First-principles data

Crystal & System & Functional & Remark & C$_{Q}$(⁶⁹Ga) [MHz] & Local spin population from Voronoi analysis [electrons] \\
\hline
wurtzite GaN & gallium-site magnesium, charge 0, spin 1/2, about C1 symmetry, nucleus: Ga with 4 N at 1.91 to 1.96 Å, 1.91 Å from the atom with the most spin, mean of 2 alike, the lower in isotropic coupling's size of 2 such & r2SCAN on HSE06 geometries & may not be the lowest state of this charge; the cell is far too small for this state & -11.3 & -0.001 \\